Computed values

Formula  Symmetry  System  Functional  Result  lab value
trigonal divanadium carbide  P$\bar{3}$m1  (10$\bar{1}$0) surface, 12.4-Å-thick slab  PBE  calculated VBM–CBM gap 0.0 eV  bulk VC0.5 (alloy, orthorhombic, Pbcn): band gap = 0 eV (a metal, no gap)
cubic Na$_{2}$TaNbO$_{6}$  Fm$\bar{3}$m  -  PBE  Voigt-Reuss-Hill Poisson ratio ν$_{VRH}$ 0.260; speed of sound (longitudinal, polycrystalline) 7.773 km/s; transverse elastic wave velocity in the polycrystal 4.428 km/s; Θ$_{D}$ (elastic) 630.0 K  -
trigonal Zn$_{4}$S$_{3}$Te  P3m1  (11$\bar{2}$0) surface, 9.8-Å-thick slab  PBEsol  E$_{surf}$ 0.3 J m-2  -
trigonal InAlPAs  P3m1  -  PET-OMat-S (machine-learned potential)  c$_{44}$ 27.93 GPa; Voigt-Reuss-Hill Poisson ratio ν$_{VRH}$ 0.275; speed of sound (longitudinal, polycrystalline) 5.047 km/s; transverse elastic wave velocity in the polycrystal 2.813 km/s; Θ$_{D}$ (elastic) 319.3 K  -
FeNiB2  P21/m  neutral B vacancy (site 2 of 2), 32-atom cell  PBEsol  mean density of states in a window of roughly ±0.4 eV centred on E$_{F}$ 0.523 states/eV per atom; spin polarisation near the Fermi level -24.35 %; total magnetic moment per cell 3.369 Bohr magnetons; largest local magnetic moment (spin contribution) 0.967 Bohr magnetons  -
PdAu  -  film, in (11$\bar{2}$0) orientation,, ~8 Å thick, outermost Au replaced by Zn  PBE  mean density of states in a window of roughly ±0.2 eV centred on E$_{F}$ 0.450 states/eV per atom  -
orthorhombic TiVSi$_{4}$  F222  -  WC  mean density of states in a window of roughly ±0.4 eV centred on E$_{F}$ 0.356 states/eV per atom  -
t-hafnia  -  (100) surface, 5.3-Å-thick slab  LDA  E$_{surf}$ 2.1 J m-2  -